K2SO4(100) on AlAs(110)
functional: r²SCAN+rVV10 with HSE06 band edges
VBO (K2SO4 − AlAs): -2.78 eV
CBO (K2SO4 − AlAs): 2.82 eV

P-4m2 HgCdTe2(100) [zincblende (110)] on I41/a ZrGeO4(112)
functional: r²SCAN+rVV10 with HSE06 band edges
VBO (HgCdTe2 − ZrGeO4): 2.97 eV
CBO (HgCdTe2 − ZrGeO4): -2.42 eV

SiSe2(110) on cubic ZnS(110)
functional: r²SCAN+rVV10 with HSE06 band edges
VBO (SiSe2 − ZnS): 0.02 eV
CBO (SiSe2 − ZnS): -0.72 eV

MgSiAs2(101) on ZnSnP2(101), lattice match 2
functional: r²SCAN+rVV10 with dielectric-dependent hybrid r²SCAN band edges
remark: not checked against measurements
VBO (MgSiAs2 − ZnSnP2): -0.22 eV
CBO (MgSiAs2 − ZnSnP2): -0.03 eV

InN(11-20) on tetragonal BaTiO3(110)
functional: r²SCAN+rVV10 with HSE06 band edges
remark: this method missed its lab check
VBO (InN − BaTiO3): 1.60 eV
CBO (InN − BaTiO3): -1.00 eV

AlP(100) on Ag2O3(010)
functional: r²SCAN+rVV10 with HSE06 band edges
VBO (AlP − Ag2O3): 1.01 eV
CBO (AlP − Ag2O3): 1.58 eV

RbAlF4(001) on LiNbO2(0001)
functional: r²SCAN+rVV10 with HSE06 band edges
VBO (RbAlF4 − LiNbO2): -7.02 eV
CBO (RbAlF4 − LiNbO2): 0.28 eV

Fm-3m CeO2(111) on R3m MoS2(0001)
functional: r²SCAN+rVV10 with HSE06 band edges
VBO (CeO2 − MoS2): -1.79 eV
CBO (CeO2 − MoS2): 0.28 eV

Ca2Si(011) on Gd3NbO7(100)
functional: r²SCAN+rVV10 with HSE06 band edges
remark: 4f levels left out
VBO (Ca2Si − Gd3NbO7): 3.09 eV
CBO (Ca2Si − Gd3NbO7): -0.49 eV

Ba5Ta4O15(0001) on Mg3Nb6O11(0001)
functional: r²SCAN+rVV10 with HSE06 band edges
VBO (Ba5Ta4O15 − Mg3Nb6O11): -3.71 eV
CBO (Ba5Ta4O15 − Mg3Nb6O11): -0.54 eV

ferroelectric orthorhombic ZrO2(110) on c-BN(110)
functional: r²SCAN+rVV10 with HSE06 band edges
VBO (ZrO2 − BN): -2.21 eV
CBO (ZrO2 − BN): -2.50 eV

MnF2(101) on LuPO4(110)
functional: r²SCAN+rVV10 with HSE06 band edges
VBO (MnF2 − LuPO4): 0.98 eV
CBO (MnF2 − LuPO4): -2.49 eV

ZrSiO4(110) on Ge2ON2(110)
functional: r²SCAN+rVV10 with HSE06 band edges
VBO (ZrSiO4 − Ge2ON2): -1.93 eV
CBO (ZrSiO4 − Ge2ON2): 0.10 eV

InGaAs2(112) [zincblende (110)] on CdSnP2(110), lattice match 2
functional: r²SCAN+rVV10
remark: not checked against measurements
VBO (InGaAs2 − CdSnP2): 0.37 eV
CBO (InGaAs2 − CdSnP2): -0.23 eV

Si(110) on SiGe(110)
functional: r²SCAN+rVV10
remark: not checked against measurements
VBO (Si − SiGe): -0.42 eV
CBO (Si − SiGe): -0.36 eV
measured: the interface of Si with Si0.5Ge0.5: valence band offset = 240 meV (Si0.5Ge0.5's edge is the higher, film, strained, on Si0.75Ge0.25 buffer, error 60 meV, in situ x-ray photoemission), conduction band offset = 185 meV, or 0.185 eV (Si0.5Ge0.5's edge is the higher, film, 298 K, strain-symmetrized superlattice, I-V transport)

MgAl2O4(100) on AgCl(100)
functional: r²SCAN+rVV10 with HSE06 band edges
VBO (MgAl2O4 − AgCl): -1.75 eV
CBO (MgAl2O4 − AgCl): 3.16 eV

Ag3PS4(010) on SrMg2N2(0001)
functional: r²SCAN+rVV10 with HSE06 band edges
VBO (Ag3PS4 − SrMg2N2): -0.36 eV
CBO (Ag3PS4 − SrMg2N2): -1.01 eV

LaCuOS(001) on Cu3VSe4(100)
functional: r²SCAN+rVV10 with HSE06 band edges
VBO (LaCuOS − Cu3VSe4): 0.52 eV
CBO (LaCuOS − Cu3VSe4): 1.67 eV

MgGeN2(010) on ferroelectric orthorhombic ZrO2(210)
functional: r²SCAN+rVV10 with HSE06 band edges
VBO (MgGeN2 − ZrO2): 1.50 eV
CBO (MgGeN2 − ZrO2): 0.16 eV

HfS3(001) on ThCu2P2(0001)
functional: r²SCAN+rVV10 with HSE06 band edges
VBO (HfS3 − ThCu2P2): -0.84 eV
CBO (HfS3 − ThCu2P2): 0.75 eV

hexagonal MoTe2(0001) on V2O5(001)
functional: r²SCAN+rVV10 with HSE06 band edges
VBO (MoTe2 − V2O5): 2.15 eV
CBO (MoTe2 − V2O5): 0.53 eV

CaCN2(11-20) on tetragonal BaTiO3(110)
functional: r²SCAN+rVV10 with HSE06 band edges
VBO (CaCN2 − BaTiO3): 1.09 eV
CBO (CaCN2 − BaTiO3): 2.66 eV

P3121 Te(10-10) on Pnnm Bi2O2S(021)
functional: r²SCAN+rVV10 with HSE06 band edges
VBO (Te − Bi2O2S): 1.10 eV

BiTaO4(010) on AlN(11-20)
functional: r²SCAN+rVV10 with HSE06 band edges
VBO (BiTaO4 − AlN): -1.35 eV
CBO (BiTaO4 − AlN): -2.79 eV